{"compound": "OH-terminated amorphous SiO2 (4.1 OH nm⁻²)", "system": "loss peak (mostly the bend of OH bonded to Hf and Si) in the infrared difference spectrum (after less before, reacting groups only, field normal to the surface, 20 cm-1 line width) of the step O-H* + O-HfCl3* → (O)2HfCl2* + HCl (earlier: HfCl4 binds at O-H and loses Cl as HCl), 1.5 nm² per periodic cell", "method": "r2SCAN+rVV10", "remark": "not checked against measurements; one small patch, and a learned potential made the glass; the product may have lower forms", "infrared intensity lost (per cell, as that of one line of the same height) [km/mol]": 88}
{"compound": "indium gallium zinc oxide (InGaZnO4)", "space_group": "P2/m", "system": "fluorine in an interstitial position (F_i), cation-ordered structure, total magnetic moment 1 μB for q = 0 and 0 μB for q = -1", "method": "hybrid DFT (HSE06)", "remark": "one vibration describes it poorly; such values missed their lab check", "Huang Rhys factor (charge 0, from the geometry of charge -1)": 38, "effective phonon energy (charge 0, along the 0/-1 configuration coordinate) [meV]": 20, "Huang Rhys factor (charge -1, from the geometry of charge 0)": 65, "effective phonon energy (charge -1, along the 0/-1 configuration coordinate) [meV]": 26}